Simulation summary

Crystal	Method	Remark	Barrier height Φ_Bn [eV]	Barrier height Φ_Bp [eV]
LaRh2 contact on ZnO(10-10)	r2SCAN with HSE06 band edges	this method failed its lab check	-0.41	2.91